- Nb7Ta (I4/mmm): GGA-PBEsol bulk modulus B0 186 GPa
- In2PSb (Pmn2_1): PET-OMAD-S (machine-learned potential) bulk modulus B0 50 GPa
- Ba2CN2Cl2 (C2/m): GGA-PBEsol bulk modulus B0 40 GPa
- Cd4HgS4Te (I-4m2): Stillinger-Weber (force field) bulk modulus B0 58 GPa
- Ba2MgCdPt4In2 (C222): GGA-PBEsol bulk modulus B0 82 GPa
- LuAlTa2O8 (Cmmm): MACE-MPA-0 (machine-learned potential) bulk modulus B0 187 GPa
- SrZnCdF6 (P312): WC bulk modulus B0 69 GPa
- RbCdAlBr6 (P312): GGA-PBEsol bulk modulus B0 15 GPa
- Sc4Zn3Al (R-3m): PET-MAD-S 1.6 (machine-learned potential) bulk modulus B0 72 GPa
- Au3TaSe2Te2 (Cmm2): PET-MAD-S 1.6 (machine-learned potential) bulk modulus B0 44 GPa
- AlB4N3P2 (R3m): GGA-PBEsol bulk modulus B0 217 GPa
- CdHg2S3 (Cc): Stillinger-Weber (force field) bulk modulus B0 66 GPa